| crystal | symmetry | case | functional | remark | result |
|---|---|---|---|---|---|
| Bi2Ga2Sn | I4/mmm, #139 | (116)-oriented surface | RPBE | relaxed again to a volume 9% larger than its try's | E_ad of H using RPBE 0.36 eV; E_ads of OH (RPBE) -0.02 eV; RPBE adsorption energy difference ΔE_H − ΔE_OH 0.39 eV |
| Au8Mg8OsSn10 | I-4m2, #119 | (100)-oriented surface | RPBE | - | E_ad of H using RPBE 0.01 eV; E_ad of S using RPBE -0.86 eV; DFT-RPBE ΔΔE_ads(H − S) 0.87 eV |
| CdPd5 | C2/m, #12 | (001)-oriented surface | RPBE | - | E_ad of H using RPBE -0.46 eV; E_ad of S using RPBE -1.41 eV; DFT-RPBE ΔΔE_ads(H − S) 0.95 eV |
| Ag2Cd8LaSn | I41/amd, #141 | (100)-oriented surface, slab: large | RPBE | relaxed again to a volume 8% larger than its try's | E_ad of H using RPBE 0.09 eV; E_ads of CO (RPBE) -0.57 eV; RPBE adsorption energy difference ΔE_H − ΔE_CO 0.66 eV |
| AsLaORh | P4/nmm, #129 | (001)-oriented surface | RPBE | - | E_ad of H using RPBE -0.56 eV |
| ErH5Ru | C2/m, #12 | (001)-oriented surface | RPBE | - | E_ad of H using RPBE 0.71 eV |
| CoNi3Si8 | Pm-3m, #221 | (111)-oriented surface | RPBE | - | E_ad of H using RPBE 0.08 eV; E_ads of OH (RPBE) -0.60 eV; RPBE adsorption energy difference ΔE_H − ΔE_OH 0.68 eV |
| FeMg2N6Ti3 | C2/m, #12 | (131)-oriented surface, slab: large | RPBE | - | E_ad of H using RPBE -0.52 eV; E_ads of OH (RPBE) -0.13 eV; RPBE adsorption energy difference ΔE_H − ΔE_OH -0.39 eV |
| MgPd3SbTl | P3m1, #156 | (11-20)-oriented surface | RPBE | - | E_ad of H using RPBE -0.04 eV; E_ads of OH (RPBE) -0.28 eV; RPBE adsorption energy difference ΔE_H − ΔE_OH 0.23 eV |
| Ba2Pt8Rb | Cm, #8 | (001)-oriented surface | RPBE | - | E_ad of H using RPBE -0.80 eV |
| Ga4Ni | I4/mmm, #139 | (001)-oriented surface, slab: large | RPBE | relaxed again to a volume 8% larger than its try's | E_ad of H using RPBE 0.13 eV |
| ordered Hf0.25Ti0.75N | I4/mmm, #139 | (100)-oriented surface, slab: large | RPBE | - | E_ad of H using RPBE -0.13 eV |
| GeNi2Zn | Fm-3m, #225 | (110)-oriented surface | RPBE | - | E_ad of H using RPBE -0.21 eV; E_ad of S using RPBE -1.16 eV; DFT-RPBE ΔΔE_ads(H − S) 0.95 eV |
| hafnium digermanide (HfGe2) | Cmcm, #63 | (021)-oriented surface | RPBE | - | E_ad of H using RPBE 0.07 eV |
| RhTeY | F-43m, #216 | (110)-oriented surface | RPBE | - | E_ad of H using RPBE -0.21 eV |
| trirutile O6Ta2V | - | (110)-oriented surface | RPBE | - | E_ad of H using RPBE 0.24 eV |
| AcAg2Cd8Tl | I41/amd, #141 | (210)-oriented surface, slab: large | RPBE | relaxed again to a volume 9% larger than its try's | E_ad of H using RPBE 0.07 eV; E_ads of CO (RPBE) -0.49 eV; RPBE adsorption energy difference ΔE_H − ΔE_CO 0.55 eV |
| CuPd3S | Cc, #9 | (100)-oriented surface | RPBE | - | E_ad of H using RPBE -0.44 eV |
| Cu3Ga4Se8 | C2, #5 | (100)-oriented surface | RPBE | relaxed again to a volume 10% larger than its try's | E_ad of H using RPBE -0.23 eV |
| AlSi3Ti2 | Amm2, #38 | (113)-oriented surface, slab: large | RPBE | - | E_ad of H using RPBE -0.26 eV |
| famatinite (Cu3S4Sb) | - | (102)-oriented surface | RPBE | - | E_ad of H using RPBE -0.49 eV |
| N9YZr8 | I4/mmm, #139 | slab: large | RPBE | - | E_ad of H using RPBE -0.18 eV |
| Ba4P2S | Pnma | (001) surface | RPBE | - | E_ad of H using RPBE 0.17 eV |
| cobalt ditelluride (CoTe2) | Pbcn, #60 | (111)-oriented surface, slab: large | RPBE | - | E_ad of H using RPBE 0.07 eV |
| Ni26Bi15S16 | P1 | (001) surface | RPBE | relaxed again to a volume 9% larger than its try's | E_ad of H using RPBE -0.11 eV |
| GdN3Zr2 | P-3m1, #164 | (01-12)-oriented surface, slab: large | RPBE | - | E_ad of H using RPBE -0.19 eV |
| pyrite-type ruthenium(IV) oxide | - | (111)-oriented surface | RPBE | - | E_ad of H using RPBE -0.80 eV; RPBE adsorption energy difference ΔE_H − ΔE_OOH -4.59 eV |
| RhSiTe | P21/c, #14 | (100)-oriented surface | RPBE | - | E_ad of H using RPBE 0.30 eV |
| Pt3Te8 | R-3, #148 | - | RPBE | relaxed again to a volume 8% larger than its try's | E_ad of H using RPBE 0.02 eV |
| Ga2Mo | Cmcm, #63 | (010)-oriented surface | RPBE | - | E_ad of H using RPBE -0.14 eV |
| Fe7Ni16B6 | I4/mmm | (101) surface | RPBE | - | E_ad of H using RPBE -0.54 eV; E_ads of OH (RPBE) -0.30 eV; RPBE adsorption energy difference ΔE_H − ΔE_OH -0.25 eV |
| FeCo6Ge3 | P21/m | (001) surface | RPBE | - | E_ad of H using RPBE -0.15 eV; E_ad of N using RPBE 0.38 eV; DFT-RPBE ΔΔE_ads(H − N) -0.52 eV |